- C40 MoSi$_{2}$: B1WC calculated band-gap energy 0.7 eV
- Cs$_{3}$Rb$_{3}$H$_{3}$BrCl$_{2}$ (Cm, no. 8): DD-PBE0+SOC calculated band-gap energy 6.0 eV
- AgInGeSe4 (I-4), +1% uniaxial strain along [001]: r2SCAN-L calculated band-gap energy 1.2 eV [experimental value: unstrained AgInGeSe4 (tetragonal): band gap 1.58 eV]
- Sc$_{2}$AuCu (Fm$\bar{3}$m, no. 225): DFT-HSE06 calculated band-gap energy 0.0 eV
- half-Heusler ScNiBi (F-43m): DFT-HSE06 calculated band-gap energy 0.3 eV
- Mg2Zn2S3Se (P3m1): TASK calculated band-gap energy 3.5 eV
- Zr$_{4}$InGa (C2/m, no. 12): DFT-HSE06 calculated band-gap energy 0.0 eV
- H$_{2}$Pb$_{2}$SOI$_{2}$ (Cm, no. 8): rVV10 calculated band-gap energy 1.7 eV
- AlBP2 (Pmn21), +2.4% uniaxial strain along [001], other dimensions held: DFT-PBEsol calculated band-gap energy 0.4 eV
- La$_{2}$Ag$_{3}$Cu (Cm, no. 8): DFT-HSE06 calculated band-gap energy 0.0 eV
- Ti$_{4}$Al$_{3}$ (I4/mmm, no. 139), in the V$_{4}$Al$_{3}$ lattice: HSE12s calculated band-gap energy 0.0 eV
- GaSb, (111) in-plane biaxial strain of +1.6%: SCAN0 calculated band-gap energy 1.1 eV [experimental value: unstrained GaSb (zincblende, F-43m): band gap 0.73 eV (300 K)]
- CsHgZn$_{3}$As$_{3}$ (Pmm2, no. 25): r2SCAN+rVV10 calculated band-gap energy 0.0 eV
- GaClBr$_{2}$ (P1, no. 1): r2SCAN+D3(BJ) calculated band-gap energy 3.0 eV
- Zr$_{2}$Ag$_{3}$Ge (Pmm2, no. 25), in the Zr$_{2}$Zn$_{3}$Ge lattice: DFT-r2SCAN calculated band-gap energy 0.0 eV
- MgScZnSn (F$\bar{4}$3m, no. 216): DFT-r2SCAN calculated band-gap energy 0.0 eV